Calculated properties

crystal  system  theory  remark  result
β-Si3N4(0001) surface terminated with 6.0 NH2 and 6.0 NH per nm²  band of the rock of CH3 bonded to N (the highest in wavenumber of 4 such; 2 modes per cell) at the reacting site after the step N-H* + HfCp(NMe2)3 → N-Hf(C5H5)(NMe2)2* + HNMe2, simulation cell of 1.5 nm²  r²SCAN+rVV10  such values missed their lab check in r2SCAN+rVV10; the product may have lower forms  lower end of the band's harmonic frequency range 1262 cm^-1; position of the band's highest-lying mode in the harmonic approximation 1267 cm^-1
otherwise H-covered Ge(001)-2×1  band of the umbrella of SiH3 bonded to Ge (2 modes per cell) at the reacting site after the step Si2H6(g) → SiH3* + SiH3* (at the two atoms of one dimer (bare Ge and bare Ge)), 2.6 nm² cell  r²SCAN+rVV10  the product may have lower forms  lower end of the band's harmonic frequency range 845 cm^-1; position of the band's highest-lying mode in the harmonic approximation 861 cm^-1; harmonic vibrational frequency for an electric field normal to the surface 861 cm^-1; harmonic wavenumber ν̃ probed by an in-plane electric field 845 cm^-1
hydroxylated α-cristobalite SiO2(101) (single silanols, 4.9 OH/nm²)  band of the bend of CH bonded to two C and Hf (mixed with the C-C stretch of CH bonded to two C and Hf; the 4th highest in wavenumber of 6 such; 2 modes per cell) at the reacting site after the step O-H* + HfCp(NMe2)3 → O-Hf(C5H5)(NMe2)2* + HNMe2, simulation cell of 1.6 nm²  r²SCAN+rVV10  such values missed their lab check in r2SCAN+rVV10; the product may have lower forms  lower end of the band's harmonic frequency range 1030 cm^-1; position of the band's highest-lying mode in the harmonic approximation 1047 cm^-1
2×1-reconstructed (100) face of silicon with each row consisting of identically oriented OH–Si–Si–H dimers  band of the antisymmetric deformation of CH3 bonded to Si (6 modes per cell) at the reacting site after the step O-H* + SiMe3(NMe2) → O-SiMe3* + HNMe2, simulation cell of 1.2 nm²  r²SCAN+rVV10  the product may have lower forms  lower end of the band's harmonic frequency range 1426 cm^-1; position of the band's highest-lying mode in the harmonic approximation 1454 cm^-1
AlN(10-10) passivated with one OH group on every outermost Al and one H atom on every outermost N  band of the bend of OH bonded to Al (mixed with the Al-O stretch of OH bonded to Al; 6 modes per cell), simulation cell of 0.9 nm²  r²SCAN+rVV10  -  lower end of the band's harmonic frequency range 793 cm^-1; position of the band's highest-lying mode in the harmonic approximation 854 cm^-1